1. gas-phase reaction Si(CH3)3(N(CH3)2) + SiH(NH2)3 → SiH(CH3)3 + Si(NH2)3(N(CH3)2), second reactant: a molecular model of a hydride on nitride; surface modeled: silicon nitride: transition-state theory with Eckart tunneling on PW6B95-D3(BJ)//ωB97X-D3(BJ) (remark: not checked against measurements) log₁₀ of the rate coefficient in cm³ molecule⁻¹ s⁻¹ at 100 °C in the high-pressure limit -30.8, log₁₀ of the rate coefficient in cm³ molecule⁻¹ s⁻¹ at 200 °C in the high-pressure limit -27.9, log₁₀ of the rate coefficient in cm³ molecule⁻¹ s⁻¹ at 300 °C in the high-pressure limit -26.0, log₁₀ of the rate coefficient in cm³ molecule⁻¹ s⁻¹ at 400 °C in the high-pressure limit -24.6